Simulation summary

At the r2SCAN+rVV10 level, Nb_4 cluster on the clean ZrN(100) surface (most stable structure located, not reacted with the substrate) (remark: this method missed its lab check) shows an energy gain per atom on clustering of isolated adatoms (positive if clustering is favourable) of 1.55 eV, an energy cost of splitting off one atom as an isolated adatom of 2.92 eV, a formation energy per metal atom (reference: bulk metal) of 1.34 eV, an E_b = (E_slab + n E_atom − E_cluster/slab)/n of 5.42 eV and an energy to split into supported clusters of 2 and 2 atoms of 2.38 eV.
According to DFT-r2SCAN, substitutional C on the O site (C_O) in c-In2O3 (M_tot = 1 μ_B at q = +3, M_tot = 0 μ_B at q = +2) (remark: it has rearranged away from the named sites; a lower state was found; one charge is never the lowest (negative U); such values missed their lab check) has a relaxation energy in charge state +3, from the equilibrium geometry of charge state +2 of 0.81 eV, a Huang–Rhys factor for lattice relaxation after the charge-state change +2 → +3, evaluated in charge state +3 of 49, an effective vibrational energy ħΩ of the charge +3 state along the +3/+2 configuration coordinate of 13 meV and an effective vibrational energy ħΩ of the charge +2 state along the +3/+2 configuration coordinate of 16 meV.
At the optB86b-vdW on r2SCAN geometries level, substitutional Ge on the N site (Ge_N) in N6 Ta5 (P6_3/mcm) (remark: not checked against measurements) shows an E_sol(Ge) vs. bulk Ge and N2 of 5.11 eV.
At the LAK with a full core hole on r2SCAN geometries level, an O atom (neighbours Zn at 1.95 Å (which has 4 O), Zn at 2.03 Å (4 O), Zn at 2.06 Å (4 O), In at 2.18 Å (6 O)) in amorphous In-Zn-O with In:Zn = 1:2 (non-defective cell, melt-quench realization 6, spectrum broadened by 1 eV, photon energies calibrated using the experimental ZnO peak) (remark: such values missed their lab check; a learned potential made the glass) shows an onset energy of the oxygen K-edge NEXAFS spectrum at the 0.25 Mb level of 532.00 eV, a normalized first moment of the O K-edge XAS spectrum over 528–548 eV of 538.21 eV, an oxygen K-edge absorption peak energy (1st of 3 peaks) of 534.8 eV, a position of the 2nd of 3 oxygen K-edge absorption peaks of 537.3 eV and an oxygen K-edge NEXAFS peak position (3rd peak out of 3) of 542.5 eV.
At the DFT-r2SCAN level, polar Pca2₁ HfO2 with cation-site La and anion-site H fractions of 3.12% and 1.56% respectively (unstressed, a single quasi-random Hf31LaO63H supercell, uniform P reversal in which polar and spacer layers trade places) (remark: not checked against measurements) shows an energy difference between the reversed and initial states at fixed dopant positions of 15.0 meV per formula unit and a P_s = ΔP/2 along the c axis of 50.1 μC/cm².
At the DFT-PBEsol level, B1-phase Al0.67Sc0.33N with Ca occupying 8.33% and Si occupying 8.33% of cation sites (σ = 0, single SQS configuration, Al24Sc16Si4Ca4N48) (remark: not checked against measurements) shows a cell length a of 4.274 angstrom.
According to DD-PBE0 on HSE06 geometries, substitutional F on the O site paired with substitutional Sc on the Zr site (F_O–Sc_Zr) in monoclinic ZrO2 (P2_1/c) (charge +1, spin 1/2, on the O site with 3 Zr at a mean 2.09 Å, about C1 symmetry, nucleus: O with 3 Zr at 2.05 to 2.17 Å, 2.74 Å from the atom with the most spin) has a ¹⁷O A_iso of -5.95 MHz, an anisotropic ¹⁷O hyperfine coupling constant b (A∥ = a + 2b) of -7.90 MHz, an oxygen-17 quadrupole coupling constant (QCC) of 0.78 MHz and an atomic spin population (Voronoi partitioning) of 0.045 electrons.
At the RPBE ΔSCF on r2SCAN+rVV10 geometries level, a surface Al atom (bonded to 6 Ru and 4 Al, and to 2 C and Co of the adsorbate; 0.2 Å below the adsorbate-free surface's top heavy atom) beside intact adsorbed dicobalt hexacarbonyl tert-butylacetylene on bare RuAl (110) substrate (adsorbed at a surface density of 1.00 × 10¹⁴ per cm²) (remark: its lab check passed, but had no case like this; partly dissociated, with a bond stretched by over 18%; its calibration, in a metal, may not carry over; at best metastable, as a reacted form is lower) shows an Al 2p3/2 core-level binding energy (CLBE, Fermi-level reference, aligned to one measured peak) of 72.31 eV.
According to DFT-r2SCAN, an O atom (bonded to 1 In, 2 Ga and 1 Zn; 2.93 Å from the defect) at an O vacancy with one H 3.6 Å away (charge -1; as H on metal; the missing O was bonded to 1 Ga and 3 Zn; the metals nearest to the vacant site are Zn at 1.2 Å, Ga at 1.6 Å, Zn at 2.4 Å, Ga at 3.0 Å and Ga at 3.5 Å) in a-InGaZnO (In:Ga:Zn = 1:3:2) (remark: not checked against measurements; a learned potential made the glass; metals trap two of the electrons, and in HSE06 such forms are almost never as stable as charge +1; without the cell's charged background, about 0.2 eV higher per unit of positive charge; with the core hole its sign may differ) has an initial-state O 1s binding energy relative to the average for oxygen in the defect-free film of 0.15 eV and a defect-induced initial-state shift in the O 1s binding energy of the same atom of 0.47 eV.
At the DFT-r2SCAN level, an O atom (bonded to 1 In, 1 Ga and 1 Zn at 1.80 to 2.10 Å) (the higher in coupling of 2 such) in a-InGaZnO (In:Ga:Zn = 1:1:2) (pristine, quenched model 8) (remark: such values missed their lab check; a learned potential made the glass) shows a ¹⁷O quadrupole coupling constant (C_Q) of 4.65 MHz and an EFG tensor asymmetry of 0.49.
According to HISS, substitutional W on the Hf site paired with an interstitial H atom (W_Hf–H_i) in ordered Hf0.5Zr0.5O2 (Pc) (net spin moment: 2 μB for charge -1, 1 μB for charge -2, metastable defect configuration for charge -2) (remark: this method missed its lab check) has a (2-/-) defect level above the top of the valence band of 5.54 eV and a (2-/-) defect level below the bottom of the conduction band of 0.95 eV.
According to PBEsol on HSE06 geometries, B on Si's site next to interstitial F in zinc-blende SiGe (F-43m) (an ordered alloy, charge -1, spin 1/2, about C3v symmetry, nucleus: Ge with 4 Si at 2.39 to 2.40 Å, 3.32 Å from the atom with the most spin, mean of 3 alike) (remark: this charge is never the stable one; probably depends on the cell's size) has an atomic spin population (Voronoi partitioning) of 0.016 electrons.
According to PBE0-D3(BJ)/SMD//B3LYP-D4, the aqueous cleavage of the Si-O bond of Si(OSiH3)3-OH (a cluster model of SiO2) by water (helped by F⁻) (3 further explicit waters, etchant at 1 mol/L, associative path) (remark: this method missed its lab check) has a complexation free energy at 25 °C (reactant complex minus separated reactants) of 15.7 kJ/mol, a Gibbs energy change at 25 °C on going from the separated reactants to transition state 1 (Si-O formation accompanied by 2 H transfers) of 69.8 kJ/mol, a G(first intermediate, adduct) − G(separated reactants) at 25 °C of 59.1 kJ/mol, a relative Gibbs energy of TS2 (2 H transfers, 25 °C, separated reactants = 0) of 65.6 kJ/mol, a Gibbs free energy of the second intermediate (adduct) relative to the separated reactants at 25 °C of 58.1 kJ/mol and a Gibbs free energy of TS3 (Si-O bond cleavage) relative to the separated reactants at 25 °C of 59.9 kJ/mol.
According to HSE06 on r2SCAN geometries, an O atom (bonded to 3 In and 1 Ga; 2.83 Å from the defect) at an O vacancy holding one H (charge -1; as H on metal; the missing O was bonded to 2 In, 1 Ga and 1 Zn; nearest metals In at 2.0 Å, In at 2.2 Å, Zn at 2.5 Å, Ga at 3.0 Å and Zn at 3.1 Å) in amorphous In-Ga-Zn oxide (In:Ga:Zn = 2:1:3) (remark: such values missed their lab check; a learned potential made the glass; metals trap two of the electrons, and in HSE06 such forms are almost never as stable as charge +1; the sign means little, as η is near 1) has a ¹⁷O quadrupole coupling constant (C_Q) of 3.17 MHz.
At the optB86b-vdW on r2SCAN geometries level, vacancy-mediated migration of Pd in N1 Ti2 (P4_2/mnm) (Ti-site substitutional–vacancy pair, vacancy also on the Ti site) (remark: the same calculation in r2SCAN missed its lab check) shows an activation energy of diffusion at a fixed vacancy concentration of 1.67 eV.
According to r2SCAN ΔSCF, the O atom (of those within 4 Å) whose 1s level changes most at an O vacancy (charge +2) in Ga2O3 in the amorphous phase (remark: not checked against measurements; a learned potential made the glass; without the cell's charged background, about 0.2 eV higher per unit of positive charge; some sites aren't minima in HSE06; some sites include a lasting rearrangement of the glass) has an O 1s XPS binding-energy shift from the element's mean in the defect-free film (39-site average) of 0.34 eV, a minimum ΔE_B(O 1s) over 39 sites, referenced to the mean for O in the defect-free film of -1.15 eV, a ΔBE(O 1s) relative to the O mean in the defect-free film (max of 39 sites) of 1.13 eV, an average O 1s binding energy shift of the 34 O atoms coordinated by 3 Ga, with respect to the O average in the defect-free film of 0.41 eV and an average O 1s binding energy shift of the 3 O atoms coordinated by 4 Ga, with respect to the O average in the defect-free film of 0.34 eV.